1. glassy Hf2Si2O5N2, one H2O molecule, at rest in the lowest-energy site of one cell, centered 2.45 Å from the nearest atom of the pristine glass, shortest contact H–O 1.98 Å: r2SCAN+rVV10 (remark: a learned potential made the glass; for the intact gas, which may also react with the glass) highest harmonic vibrational wavenumber of the guest in the rigid glass 3690 1/cm, ω_harm of the guest (2nd highest mode, fixed host) 3560 1/cm, 3rd highest harmonic frequency of the guest (host atoms fixed) 1580 1/cm, harmonic vibrational frequency of the guest's 4th highest mode with the glass atoms frozen 640 1/cm, harmonic vibrational frequency of the guest's 5th highest mode with the glass atoms frozen 590 1/cm, harmonic vibrational frequency of the guest's 6th highest mode with the glass atoms frozen 420 1/cm
2. amorphous Al3O3N, one triplet O2 molecule, at one cell's bottleneck, centred 1.4 Å from the nearest atom of the undisturbed glass, closest contact O to Al 2.03 Å, at the transition state: r2SCAN+rVV10 (remark: a learned potential made the glass; bonds of the glass change; the search can miss sites where the gas takes an electron or reacts; for the intact gas, which may also react with the glass; the gas reacts beyond the saddle; the gas is partly an ion, which semilocal DFT favours; some of the gas's spin passes to the glass) highest harmonic vibrational wavenumber of the guest in the rigid glass 1220 1/cm, ω_harm of the guest (2nd highest mode, fixed host) 420 1/cm, 3rd highest harmonic frequency of the guest (host atoms fixed) 340 1/cm, harmonic vibrational frequency of the guest's 4th highest mode with the glass atoms frozen 300 1/cm, harmonic vibrational frequency of the guest's 5th highest mode with the glass atoms frozen 200 1/cm
3. glassy CaMgSi2O6, one H2O molecule, at rest in the lowest-energy site of one cell, centered 2.2 Å from the nearest atom of the pristine glass, shortest contact H–O 1.43 Å: r2SCAN+rVV10 (remark: a learned potential made the glass; for the intact gas, which may also react with the glass) harmonic vibrational frequency of the guest's 7th highest mode with the glass atoms frozen 390 1/cm, harmonic vibrational frequency of the guest's 8th highest mode with the glass atoms frozen 300 1/cm, harmonic vibrational frequency of the guest's 9th highest mode with the glass atoms frozen 230 1/cm
4. amorphous GeSe2, one Kr atom, at one cell's lowest site, centred 1.89 Å from the nearest atom of the undisturbed glass, closest contact Kr to Se 3.53 Å, at rest: r2SCAN+rVV10 (remark: a learned potential made the glass; counted from a lower form of the glass) highest harmonic vibrational wavenumber of the guest in the rigid glass 70 1/cm, ω_harm of the guest (2nd highest mode, fixed host) 50 1/cm, 3rd highest harmonic frequency of the guest (host atoms fixed) 30 1/cm
5. glassy InGaZnO4, one Ar atom, at rest in the lowest-energy site of one cell, centered 2.29 Å from the nearest atom of the pristine glass, shortest contact Ar–Zn 2.83 Å: r2SCAN+rVV10 (remark: a learned potential made the glass; bonds of the glass change) highest harmonic vibrational wavenumber of the guest in the rigid glass 170 1/cm, ω_harm of the guest (2nd highest mode, fixed host) 150 1/cm, 3rd highest harmonic frequency of the guest (host atoms fixed) 110 1/cm
6. amorphous ZrSiO4, one H2O molecule, at one cell's bottleneck, in a ring of 4 Zr, 2 Si and 6 O atoms, centred 2.03 Å from the nearest atom of the undisturbed glass, closest contact H to O 1.63 Å, at the transition state: r2SCAN+rVV10 (remark: a learned potential made the glass; for the intact gas, which may also react with the glass; a lower path may be missing) harmonic vibrational frequency of the guest's 7th highest mode with the glass atoms frozen 380 1/cm, harmonic vibrational frequency of the guest's 8th highest mode with the glass atoms frozen 300 1/cm
7. hydrogenated amorphous silicon carbonitride (SiCN:H) with 21% H (modelled as Si46N32C26H28), one H2O molecule, at one cell's bottleneck, in a ring of 8 Si, 4 C and 4 N atoms, centred 1.68 Å from the nearest atom of the undisturbed glass, closest contact H to N 1.52 Å, at the transition state: r2SCAN+rVV10 (remark: the glass is a bond-switching model; for the intact gas, which may also react with the glass) harmonic vibrational frequency of the guest's 7th highest mode with the glass atoms frozen 230 1/cm, harmonic vibrational frequency of the guest's 8th highest mode with the glass atoms frozen 170 1/cm
8. glassy TiSi2O6, one Xe atom, at rest in the lowest-energy site of one cell, centered 2.59 Å from the nearest atom of the pristine glass, shortest contact Xe–O 2.99 Å: r2SCAN+rVV10 (remark: a learned potential made the glass; bonds of the glass change; counted from a lower form of the glass) highest harmonic vibrational wavenumber of the guest in the rigid glass 120 1/cm, ω_harm of the guest (2nd highest mode, fixed host) 80 1/cm, 3rd highest harmonic frequency of the guest (host atoms fixed) 40 1/cm